compound	case	method	remark	result
a-InGaZnO4	Zn atom (neighbours O at 1.92, 1.93 and 2.01 Å; H at 1.66 Å; nearest metal Zn at 2.93 Å; 1.66 Å from the defect) at interstitial H (charge -1; as H on metal; nearest metals Zn at 1.7 Å, Zn at 1.7 Å, Ga at 2.8 Å, Zn at 3.4 Å and Ga at 3.5 Å)	r²SCAN	not checked against measurements; a learned potential made the glass; usually not the lowest form at this charge; includes a lasting rearrangement of the glass; without the cell's charged background, about 0.2 eV higher per unit of positive charge; with the core hole its sign may differ	initial-state Zn 1s binding-energy shift (relative to its element's mean in the defect-free film) -0.01 eV; initial-state Zn 1s binding-energy shift (relative to the same atom without the defect) 0.04 eV
a-SiO2 with an OH site density of 4.1 sites/nm²	reaction O-H* + Hf(OiPr)4 → O-Hf(OiPr)3* + iPrOH (Hf(OiPr)4 = tetraisopropoxohafnium), lateral cell area 1.45 nm², under 10 Pa of gas	transition-state theory on HSE06-D3(BJ)//r2SCAN+rVV10	not checked against measurements; one patch of a glass that a learned potential made; the slab has a lower form	Arrhenius activation energy of desorption of the gaseous product (250 °C) 0.74 eV; log10 of the rate constant of desorption of the gaseous product in s⁻¹ (250 °C) 10.5